{"formula": "CePt3B", "sg": "Pm-3m, no. 221", "xc": "v2-sregTM", "spin polarisation near the Fermi level [%]": 49.91, "largest spin moment on one atom [μB]": 0.741}
{"formula": "Hf2Sn", "sg": "I4/mcm", "case": "(100) surface, 13.6 Å film", "xc": "HLE17", "remark": "doubtful", "density of states within about 0.2 eV of the Fermi level [states/eV per atom]": 0.693}
{"formula": "Mn2Co2Ni5", "sg": "C2/m, no. 12", "xc": "r²SCAN", "formation energy [eV per atom]": -0.1}
{"formula": "Cu4Zn3Al2", "sg": "P-3m1, no. 164", "case": "(10-10) slab, 7.2 Å thick film", "xc": "GGA-PBEsol", "remark": "doubtful: the cells may differ in a second way, such as a distortion that only some of them made, so their differences needn't come from the stated change", "surface energy [J/m²]": 1.2}
{"formula": "Ga7P3As4", "sg": "R3, no. 146", "case": "Bi-for-As substitution (site 2 of 2), site fraction 1/8", "xc": "TASK", "calculated widest gap near the Fermi level [eV]": 1.809, "calculated gap between filled and empty levels [eV]": 1.809}
{"formula": "Y2Co4Si3P", "sg": "P4mm, no. 99", "xc": "GGA-PBEsol", "lattice constant a [Å]": 3.814, "lattice constant c [Å]": 9.594}
{"formula": "ScRh4", "sg": "I4/m, no. 87", "case": "(110) slab, 4.3 Å thick film", "xc": "r²SCAN", "surface energy [J/m²]": 2.4}
{"formula": "HfPd5In4", "sg": "P4/mmm", "case": "(110) surface, 7.0 Å film", "xc": "r²SCAN", "work function [eV]": 4.4}